DFT results

Crystal	Space group	Method	Remark	Result
CdSe (10-10) contacted by W	-	r²SCAN with HSE06 band edges	this method failed a lab check: a barrier's change between two contacts on one III–V crystal; this method failed a lab check: a barrier's change between two nitrides or other such compounds on Si or Ge	Schottky barrier Φn -0.353 eV; Schottky barrier Φp 1.77 eV
HfPa2SiN2 (10-12) surface	#194	r²SCAN	-	work function Φ 3.09 eV